DFT results

one Al atom on a free-standing octahedral (1T) ZrS2 monolayer missing one S atom from the upper face and a nearest S atom from the lower face by r²SCAN+rVV10 (remark: this method missed its lab check; the empty opening is metastable) => energy of the lowest-energy site referenced to the adatom on the pristine sheet -0.35 eV, transition-state energy for passing through the sheet, relative to an adatom on the pristine sheet 0.50 eV
one Cl atom on free-standing graphene with a six-atom hole (one ring) whose 6 rim atoms each carry one H by r²SCAN+rVV10 (remark: barely checked against measurements) => deepest-site energy referenced to an adatom on the defect-free sheet -0.78 eV